Task: estimate the CCSD(T)//PBE0-D3(BJ) result for the gas-phase reaction Cu2(Me-amd)2 → 2 Cu(Me-amd) (Me-amd: N,N'-dimethylacetamidinate) (remark: not checked against measurements).
Answer: dissociation enthalpy ΔH_diss at 298 K 440.0 kJ/mol

Task: estimate the r2SCAN meta-GGA result for tetragonal P42/nmc Hf0.5Zr0.5O2 with Gd substituting 6.25% of the cation sites and charge-compensating vacancies on 1.56% of the O sites (in-plane lattice fixed to the polar phase's (111) plane at +3% biaxial strain, most stable orientation of this phase, one Hf15Zr15Gd2O63 special quasirandom structure) (remark: the same calculation in r2SCAN+rVV10 missed its lab check; the tetragonal cell is distorted, and is tetragonal only on average).
Answer: relative energy (polar Pca2_1 film = 0) -3.4 meV per formula unit